Computed values

Ti7Al6 (space group R-3m, no. 166), neutral missing Al atom, 52-atom supercell, Ti-rich conditions | LDA (remark: doubtful: it includes the strain energy of another functional's geometry) | defect formation energy: 1.45 eV
Mg2Cd4Te3Se3 (space group P1, no. 1) | PBEsol | enthalpy of formation: -0.64 eV per atom
In2S (indium(I) sulfide) (space group P31m, no. 157), (10-10) face, d_slab = 22.8 Å | PBEsol | calculated bandgap energy: 0.00 eV
Ca2Au3Zn6 (space group P-62m, no. 189) | PET-OMat-S (machine-learned potential) | c44: 18.51 GPa | VRH Poisson's ratio: 0.385 | longitudinal sound velocity vl (polycrystalline): 3.016 km s⁻¹ | transverse elastic wave velocity in the polycrystal: 1.304 km s⁻¹ | elastic Debye temperature θD: 161.4 K
Si2S3 (space group R-3) | r²SCAN+rVV10 | directionally averaged hole effective mass (harmonic mean): 0.692 m_e
CaV4O10 (space group Pm, no. 6), Hf substitutional on vanadium (site 2 of 4), 1 out of 8 | PBEsol+DMFT (remark: doubtful: differences from other cells or methods may come from unequal k-meshes, smearings or other settings) | largest lasting magnetic moment of any d shell in the paramagnetic regime: 0.913 μB | maximum instantaneous local moment of a d shell: 1.598 μB
Ca2RhPt3Si4 (space group C222, no. 21), Sr substitutional on Ca, 1 out of 6 | r²SCAN | substitution energy E_sub: 0.34 eV
breyite (calcium metasilicate), Sb substitutional on Si (site 1 of 3), 1 out of 6 | TPSSh | calculated largest eigenvalue gap in the neighborhood of the Fermi level: 2.716 eV | calculated E_LUMO − E_HOMO: 1.436 eV | cell spin magnetic moment: 1 μB | largest atomic spin magnetic moment: 0.337 μB
PoBiBr (space group P3m1, no. 156) | r²SCAN+D3(BJ) | enthalpy of formation: -0.60 eV per atom
HfNb4N5 (space group I4/m, no. 87) | r²SCAN | volume per atom: 11.0 A^3/atom
rhombohedral aluminum carbide, Se substitutional on C (5-fold site), 1 out of 27 | r²SCAN+D3(BJ)+SOC (remark: doubtful: it includes the strain energy of another functional's geometry) | substitution energy E_sub: 3.35 eV
SrAl2TiO6 (space group C2/c, no. 15), (001) face, d_slab = 8.3 Å | HSE06 | calculated smallest direct gap: 4.164 eV
Ni2Ge (dinickel germanide) (space group P63/mmc, no. 194), Sb substitutional on Ge, 1 out of 12 | BEEF-vdW | substitution energy E_sub: 0.68 eV
SrPd4Bi2 (space group I4/mcm, no. 140) | HSE06 | density of states within about 0.4 eV of the Fermi energy: 0.425 states/eV per atom
YHfIr2 (space group P4/mmm) | PBEsol | bulk modulus K: 172 GPa
In7Te10 (space group R32) | LDA | calculated largest eigenvalue gap in the neighborhood of the Fermi level: 0.707 eV | calculated E_LUMO − E_HOMO: 0.707 eV
CaMgGe (space group P31m, no. 157), neutral missing Mg atom, pure-element reservoirs, 27-atom supercell | r²SCAN | defect formation energy: 1.68 eV
TiWSi4 (space group C2/m, no. 12), (100) face, d_slab = 13.6 Å | LDA (VWN) (remark: doubtful: it includes the strain energy of another functional's geometry) | surface energy: 1.45 J/m^2
Mg2PdSn2, thin (101)-oriented layer, ca. 9 Å thick, in the ordered crystal's own setting, outermost Mg sites occupied by Cd | HSE06 | vacuum work function: 3.94 eV
La8Bi4SbTe3 (space group R-3m, no. 166) | r²SCAN+D4+SOC | density of states within about 0.4 eV of the Fermi energy: 0.430 states/eV per atom
ordered In0.5Al0.5Sb (space group R3m, no. 160), (11-20) face, d_slab = 11.2 Å | PBEsol | electron affinity χ: 4.21 eV
Sb7As (space group Fmm2, no. 42) | LDA (remark: doubtful) | density of states within about 0.4 eV of the Fermi energy: 0.191 states/eV per atom
RuNi5Cu2 (space group Immm, no. 71) | r²SCAN | lattice constant a: 5.032 Å | lattice parameter b: 5.100 Å | length of lattice vector c: 7.049 Å | crystallographic density Dx: 9.576 g/cc | average nearest-neighbor distance ⟨dNN⟩: 2.513 Å | mean interatomic distance between nickel and its 12 nearest neighbouring atoms: 2.520 Å
RuAgF6 (space group P-31c, no. 163), Fe substitutional on Ru, 1 out of 6 | HSE06 (remark: doubtful: it includes the strain energy of another functional's geometry) | substitution energy E_sub: 0.52 eV
Ba2LaTaO6 (space group R-3, no. 148), Lu substitutional on Ba, 1 out of 8 | r²SCAN | substitution energy E_sub: 1.69 eV
PdTe2 (palladium ditelluride) (space group P-3m1, no. 164), Be substitutional on Pd, 1 out of 9 | mBEEF | density of states within about 0.4 eV of the Fermi energy: 0.448 states/eV per atom
Ba3InO (space group Pm-3m, no. 221), N substitutional on O, 25% N substitution | LDA | density of states within about 0.4 eV of the Fermi energy: 0.803 states/eV per atom
LaRhIn2 (space group Cmcm), (001) surface, 4.0 Å film | r²SCAN | average nearest-neighbor distance ⟨dNN⟩: 2.680 Å | film thickness measured between the outermost atomic centers: 3.028 Å | minimum atomic pair distance r_min: 2.572 Å
β-aluminum titanate, B substitutional on Al, 1 out of 12 | MACE-MPA-0 (machine-learned potential) | substitution energy E_sub: 3.05 eV
AuAlS2 (space group R-3m, no. 166), neutral missing S atom, periodic cell with 64 atoms | r²SCAN+SOC | calculated largest eigenvalue gap in the neighborhood of the Fermi level: 1.948 eV | calculated E_LUMO − E_HOMO: 1.948 eV
ordered PbS0.375Se0.5Te0.125 (space group P4/mmm, no. 123), Cl substitutional on Se (site 2 of 2), 1 out of 8 | MS1 (remark: doubtful: it includes the strain energy of another functional's geometry) | substitution energy E_sub: 0.05 eV
ScHOSe (space group P21/m, no. 11) | BEEF-vdW | electron effective mass m*: 1.21 m_e